At the r²SCAN level, Ge₂Mn (I4/mcm, no. 140) shows a log moment slope with log volume of 1.70 and a hydrostatic bulk modulus of 87.2 GPa.
According to r²SCAN, MgMnRh2 (P4/mmm) has a log moment slope with log volume of 0.57 and a hydrostatic bulk modulus of 151 GPa.
According to r²SCAN, TaNiIrGa (I-4m2) has a log moment slope with log volume of 0.58 and a hydrostatic bulk modulus of 234 GPa.
According to r²SCAN, Fe₂Pt₉V (P4/mmm, no. 123) has a log moment slope with log volume of 0.41 and a hydrostatic bulk modulus of 252 GPa.